Computed values

optB88-vdW gives cubic perovskite MgSnO3 a Poisson's ratio from the Hill-averaged bulk and shear moduli of 0.281, a longitudinal wave speed cL in a polycrystal of 7.049 km/s, a transverse sound velocity vt of the polycrystalline aggregate of 3.892 km/s and a Debye temperature from elastic constants of 547.5 K.
LDA predicts that trigonal InAlAsSb (No. 156) has a volume per atom of 27.8 Å^3/atom.
PBE gives trigonal CdZn2S3 (No. 156) a calculated lowest direct bandgap of 1.502 eV.
PET-MAD-S 1.6 (machine-learned potential) gives hexagonal BaZrS3 (No. 194) (remark: without LO-TO splitting) a top zone-centre optical mode of 374 cm^-1.
PET-OMat-S (machine-learned potential) gives ZrNbH4 (R-3m) a B0 of 146 GPa.
PET-OMat-S (machine-learned potential) gives rhombohedral CoIrSi4 (No. 166) a C44 of 56.90 GPa, a Poisson's ratio from the Hill-averaged bulk and shear moduli of 0.355, a longitudinal wave speed cL in a polycrystal of 5.731 km/s, a transverse sound velocity vt of the polycrystalline aggregate of 2.715 km/s and a Debye temperature from elastic constants of 374.9 K.
r2SCAN predicts that Sc3GaN4 (P4/mmm) (on the lattice of Sc3InN4) has a C33 of 248.2 GPa, a C44 of 159.4 GPa, a Poisson's ratio from the Hill-averaged bulk and shear moduli of 0.184, a longitudinal wave speed cL in a polycrystal of 8.472 km/s, a transverse sound velocity vt of the polycrystalline aggregate of 5.270 km/s and a Debye temperature from elastic constants of 759.7 K.
MEAM (force field) gives CsCl-type FeAl (+2.4% biaxial strain parallel to (001)) (remark: without LO-TO splitting) a top zone-centre optical mode of 233 cm^-1.